First-principles data

Si₂CN₄ in Aea2, orthorhombic, Co(C) by r²SCAN -> Bader charge of the Co atom (defect charge 0) 1.21 e, Bader charge of the Co atom (defect charge -2) 0.88 e, Bader charge of the Co atom (defect charge -3) 0.95 e
CoCl2(10-14) with one added CoCl2 unit, added Co atom (originally bonded to 4 Cl) carrying 1 DME (DME = 1,2-dimethoxyethane), 1.49 nm² cell by r2SCAN+rVV10 -> Bader charge of the Co atom 1.20 e, total Bader charge of the ligands 0.11 e, outward displacement of the Co atom 0.58 Å, length of the Co atom's shortest bond to the surface 2.21 Å, number of the Co atom's remaining bonds to the surface 3